Calculated properties

| Formula | System | Functional | Remark | Result |
|---|---|---|---|---|
| α-cristobalite SiO2(101) with 4.9 single silanols per nm² | reaction La-O-H* + InMe3 → La-O-InMe2* + CH4 (next cycle's ligand exchange; following O-H* + LaCp3 → O-La(C5H5)2* + CpH and then O-La(C5H5)2* + H2O → O-La(C5H5)(OH)* + CpH and then O-La(C5H5)(OH)* + H2O → O-La(OH)2* + CpH; the grafted La is bonded to two O and two OH of the surface), 1.63 nm² cell | transition-state theory on HSE06-D3(BJ)//r2SCAN+rVV10 with a ωB97M-V cluster correction | r2SCAN+rVV10 missed its lab check on barriers; a higher saddle may lie on the way; the reference surface relaxed to a lower form; the starting fragment isn't quite the equation's | log10 reaction rate (s⁻¹ per free site, from the gas, 1 Torr, 300 °C) 2.1; log10 reaction rate (s⁻¹ per free site, from the gas, 1 Torr, 400 °C) 1.9; log10 surface reaction rate constant (s⁻¹, from the adsorbed state, 100 °C) -2.3; log10 surface reaction rate constant (s⁻¹, from the adsorbed state, 200 °C) 0.6; log10 surface reaction rate constant (s⁻¹, from the adsorbed state, 300 °C) 2.5; log10 surface reaction rate constant (s⁻¹, from the adsorbed state, 400 °C) 3.8 |
| H-terminated Ge(100)-(2×1) with one H per dimer atom | reaction Ge-H* + SiH2Cl2 → Ge-SiH2Cl* + HCl (ligand exchange on a hydrogen-ended surface), surface supercell of 1.28 nm² | transition-state theory on r2SCAN+rVV10 | not checked against measurements | base-10 logarithm of the per-site rate (s⁻¹, per free site) of barrier crossing from the gas at 1 Torr and 100 °C -16.8; base-10 logarithm of the per-site rate (s⁻¹, per free site) of barrier crossing from the gas at 1 Torr and 200 °C -12.8; base-10 logarithm of the per-site rate (s⁻¹, per free site) of barrier crossing from the gas at 1 Torr and 300 °C -10.2; base-10 logarithm of the per-site rate (s⁻¹, per free site) of barrier crossing from the gas at 1 Torr and 400 °C -8.3; log10 k<sub>ads</sub>→TS (k in s⁻¹) at 100 °C -8.9; log10 k<sub>ads</sub>→TS (k in s⁻¹) at 200 °C -4.3 |